{"formula": "hydroxylated α-cristobalite SiO2(101) with 4.9 single silanols per nm²", "case": "reaction O-Mn(C5H5)* + NH3 → O-Mn(NH2)* + CpH (co-reactant's ligand exchange; following O-H* + MnCp2 → O-Mn(C5H5)* + CpH; the grafted Mn is bonded to one O and one OH of the surface), cell cross-section 1.63 nm² parallel to the surface", "xc": "r2SCAN+rVV10", "remark": "the reference surface isn't in its lowest form", "Bader charge of the reacting Mn atom at the transition state [e]": 1.46, "Bader charge of the reacting N atom at the transition state [e]": -1.27, "Bader charge of the reacting H atom at the transition state [e]": 0.30}